Computed values

Crystal	Space group	System	Method	Remark	Result
ZnIn	Pmma, orthorhombic	on the lattice of MgZn	GGA-PBE	-	⟨d_NN⟩ 2.838 Å; avg. NN distance at the In site (12 neighbors) 2.958 Å
ScInAl4N6	Cm	+3% biaxial strain in the (001) plane, other dimensions held	GGA-PBE	-	⟨d_NN⟩ 1.982 Å; minimum distance from N to its nearest neighbors 1.933 Å; first-shell N bond distance (max.) 2.257 Å
V2CN	R-3m, rhombohedral	on the lattice of Ti2CN	GGA-PBE	-	⟨d_NN⟩ 2.117 Å; avg. NN distance at the V site (6 neighbors) 2.147 Å
Ba2ZrPbO6	Fm-3m, cubic	on the lattice of Ba2ZrTiO6	GGA-PBE	-	⟨d_NN⟩ 2.215 Å; avg. NN distance at the Pb site (6 neighbors) 2.101 Å
HfMo2Cr	P2/m	+1.12% shear strain between [010] and [100]	GGA-PBEsol	-	⟨d_NN⟩ 2.641 Å; minimum distance from Mo to its nearest neighbors 2.623 Å; first-shell Mo bond distance (max.) 3.289 Å
Pb6Si5C	P3m1, trigonal	on the lattice of Sn6Si5C	GGA-PBEsol	-	⟨d_NN⟩ 2.458 Å; mean first-shell distance ⟨R⟩ for the Pb site 2.683 Å
K2SeBr6	Fm-3m	+2% uniaxial strain along [111], other dimensions held	r²SCAN	-	⟨d_NN⟩ 2.833 Å; minimum distance from Br to its nearest neighbors 2.583 Å; first-shell Br bond distance (max.) 2.583 Å
VSeTe	-	2D slab	GGA-PBE	-	⟨d_NN⟩ 2.577 Å; height difference Δz between the highest and lowest atoms 3.342 Å; a-axis lattice constant 3.473 Å; avg. NN distance at the V site (6 neighbors) 2.614 Å
ordered TiS1.5Se0.5	Cm, monoclinic	on the lattice of Mo2S3Se	PBE+D3(BJ)	-	⟨d_NN⟩ 2.388 Å; avg. NN distance at the Ti site (6 neighbors) 2.427 Å
SnSi3	P-4m2	+5.4% shear strain between [100] and [001]	GGA-PBEsol	-	⟨d_NN⟩ 2.415 Å; minimum distance from Si to its nearest neighbors 2.366 Å; first-shell Si bond distance (max.) 2.584 Å
PdSeS	Pca2_1, orthorhombic	+2.25% shear strain between [010] and [001]	GGA-PBEsol	-	⟨d_NN⟩ 2.278 Å; minimum distance from Pd to its nearest neighbors 2.327 Å; first-shell Pd bond distance (max.) 2.448 Å
Si2N2O	Cmc21	+2.4% biaxial strain in the (010) plane, other dimensions held	GGA-PBEsol	-	⟨d_NN⟩ 1.688 Å; minimum distance from Si to its nearest neighbors 1.649 Å; first-shell Si bond distance (max.) 1.752 Å
W2GeSi3	Amm2	+1.6% biaxial strain in the (001) plane, other dimensions held	GGA-PBEsol	-	⟨d_NN⟩ 2.612 Å; minimum distance from W to its nearest neighbors 2.629 Å; first-shell W bond distance (max.) 2.700 Å
GaSe	-	sheet	GGA-PBE	-	⟨d_NN⟩ 2.489 Å; height difference Δz between the highest and lowest atoms 4.836 Å; a-axis lattice constant 3.820 Å; avg. NN distance at the Se site (3 neighbors) 2.501 Å
zinc-blende ZnSe	F-43m	-4.5% biaxial strain in the (001) plane, other dimensions held	GGA-PBE	-	⟨d_NN⟩ 2.410 Å; minimum distance from Se to its nearest neighbors 2.410 Å; first-shell Se bond distance (max.) 2.410 Å
Mn5Co3N2	Pmm2, orthorhombic	+3.6% shear strain between [010] and [100]	LDA	doubtful	⟨d_NN⟩ 1.958 Å; minimum distance from N to its nearest neighbors 1.810 Å; first-shell N bond distance (max.) 1.851 Å
Hg4SSeTe2	P3m1	on the lattice of Cd4SSeTe2	r²SCAN	-	⟨d_NN⟩ 2.687 Å; avg. NN distance at the Hg site (4 neighbors) 2.727 Å
NbWTi2O8	Imm2, orthorhombic	+2% uniaxial strain along [010], other dimensions held	GGA-PBE	-	⟨d_NN⟩ 1.995 Å; minimum distance from Ti to its nearest neighbors 1.981 Å; first-shell Ti bond distance (max.) 2.084 Å
aluminium tantalate (AlTaO4)	C2/m, monoclinic	+1.5% biaxial strain in the (001) plane, other dimensions held	GGA-PBE	-	⟨d_NN⟩ 1.899 Å; minimum distance from O to its nearest neighbors 1.827 Å; first-shell O bond distance (max.) 2.179 Å
ordered Hf0.5Zr0.5O2	P2_1/m, monoclinic	on the lattice of HfTiO4	GGA-PBEsol	-	⟨d_NN⟩ 1.964 Å; avg. NN distance at the Zr site (5 neighbors) 2.021 Å
CaZnCl4	-	sheet, +3% biaxial strain in its plane	GGA-PBE	-	⟨d_NN⟩ 2.566 Å; height difference Δz between the highest and lowest atoms 2.706 Å; minimum distance from Cl to its nearest neighbors 2.482 Å; first-shell Cl bond distance (max.) 2.788 Å
ordered Mg0.4Cd0.4Hg0.2Se	R3m, rhombohedral	on the lattice of Mg2Cd2HgS5	GGA-PBEsol	-	⟨d_NN⟩ 2.489 Å; avg. NN distance at the Se site (4 neighbors) 2.501 Å
TaV2MoSe6	R3, rhombohedral	+2.25% biaxial strain in the (0001) plane, other dimensions held	GGA-PBE	doubtful	⟨d_NN⟩ 2.572 Å; minimum distance from V to its nearest neighbors 2.576 Å; first-shell V bond distance (max.) 2.911 Å
HfCoPt2Si4	Pm, monoclinic	on the lattice of HfCoNi2Si4	GGA-PBEsol	-	⟨d_NN⟩ 2.326 Å; mean first-shell distance ⟨R⟩ for the Pt site 2.612 Å